trigonal F6MnTl2 (P-3m1) was studied in AM05, where its hole conductivity effective mass (directional harmonic mean) equals 2.041 m0 and its maximum site-projected spin moment equals 2.701 Bohr magnetons.

rhombohedral Ag3Br8Cu (R-3m) was studied in DFT (PBEsol), where its atomic volume equals 24 A^3/atom.

Within revTPSS, trigonal GaN8ScY6 (P3m1) is found to have a m_e* of 0.47 m0.

cubic FeKO3 (Pm-3m) was studied in r2SCAN+SOC, where its net magnetization equals 0.9 μB per atom.

Within r2SCAN meta-GGA, Zn2SnGeAs4 (Ama2) is found to have a N(E) within ~0.4 eV of E_F of 0.099 states/eV per atom and an energy per atom referenced to the I-4 atomic arrangement of 37.81 meV atom⁻¹.

hexagonal Au5Cd (P-62m) (lattice fixed to that of Au5Zn) was studied in DFT-LDA, where its N(E) within ~0.2 eV of E_F equals 0.258 states/eV per atom.

Within rVV10, monoclinic C8H8N2S2 (C2/c) (at 3 GPa) (remark: doubtful) is found to have a hole conductivity effective mass (directional harmonic mean) of 1.556 m0.

Within r2SCAN meta-GGA, orthorhombic Ba4BrGeITe (Imma) (ordering with Imma symmetry, 50% of pairs unlike) is found to have a calculated energy gap of 0.2 eV.

Ti3RuCoCu (I4/mmm) was studied in TASK, where its net magnetization equals 0.0 μB per atom.

Within SevenNet-l3i5 (machine-learned potential), orthorhombic BaCa2Hg4 (Immm) is found to have a lowest optical-branch frequency at the BZ center (negative for an imaginary mode) of 25.28 1/cm.

Within OFR2, Mg3Pt2Ga4 (C2/m) is found to have a N(E) within ~0.2 eV of E_F of 0.268 states/eV per atom.

Within HSE06 hybrid DFT, orthorhombic GeTa (Cmmm) is found to have a calculated energy gap of 0.0 eV.

Within TASK, In3S4 (Fd-3m) (-1% biaxial strain in the (001) plane) is found to have a N(E) within ~0.4 eV of E_F of 0.334 states/eV per atom.

Within DFT (PBEsol), monoclinic Ag2Au3Co3 (Pm) is found to have an avg. NN distance at the Ag site (12 neighbors) of 2.772 angstrom.

trigonal PbSeTe2Zn2 (P3m1) was studied in r2SCAN meta-GGA, where its m_e* equals 0.45 m0.

trigonal Cu2HfP2 (P-3m1) ((0001) biaxial strain, ε = -0.5%) was studied in TM, where its N(E) within ~0.2 eV of E_F equals 0.127 states/eV per atom, its E(ε) − E(0) equals 0.987 meV atom⁻¹ and its average in-plane stress (σ_xx + σ_yy)/2 (tensile > 0) equals -1.612 GPa.

Within HSE06+BSE, monoclinic BaO8Sb2Si (C2/m) (lattice fixed to that of BaSiP2O8) is found to have an index of refraction at 589 nm (excitons included) of 2.065.

bcc argon (Im-3m) was studied in rVV10, where its atomic volume equals 34 A^3/atom.

Within rev-vdW-DF2, trigonal Sn3Ta2Te10 (P-3m1) is found to have an atomic volume of 30 A^3/atom.

monoclinic CGeSn (P2/c) was studied in r2SCAN meta-GGA (remark: doubtful: the cells may differ in a second way, such as a distortion that only some of them made, so their differences needn't come from the stated change), where its N(E) within ~0.4 eV of E_F equals 0.069 states/eV per atom.

monoclinic Cl2H8HgN4 (C2/m) was studied in HSE06 hybrid DFT, where its avg. NN distance at the Hg site (4 neighbors) equals 2.430 angstrom.

Within HSE06+D3(BJ), trigonal PtS6TiZr (P3m1) (at 1 GPa) is found to have a calculated minimum direct band gap of 0.932 eV.

Within DFT (PBEsol), monoclinic MoNaSe3W2 (P21/m) is found to have a formation energy from the elements of -0.5 eV per atom.

Within r2SCAN meta-GGA, trigonal IO6ScSn (P312) is found to have an atomic volume of 12 A^3/atom.